Calculated properties

Within LAK with a full core hole on r2SCAN geometries, an O atom (neighbours Ga at 1.85 Å (which has 4 O), Zn at 2.01 Å (3 O), In at 2.06 Å (4 O)) in low-density non-crystalline InGaZnO4 (mass density 4.75 g/cm³) (sample 2, generated by quenching, no defect introduced, smeared by 1 eV, energy axis anchored to the peak position measured for ZnO) (remark: not checked against measurements; a learned potential made the glass) is found to have a peak cross-section of the O K-edge absorption (1st of 2 peaks) of 0.68 Mb and a peak cross-section of the O K-edge absorption (2nd of 2 peaks) of 1.05 Mb.